Simulation summary

amorphous InGaZnO₄ with a surface OH density of 6.9 nm⁻², Zn atom (bonded to 2 C, and to O of the surface) of intact adsorbed ZnMe2, adsorption density 0.86 nm⁻² | PBEsol ΔSCF on r2SCAN+rVV10 geometries (remark: not checked against measurements; one small patch, and a learned potential made the glass; the surface is metastable, as it has a lower form) | core-level Zn 2p3/2 binding-energy shift (relative to Zn bonded to 2 C in gaseous ZnMe2) -2.27 eV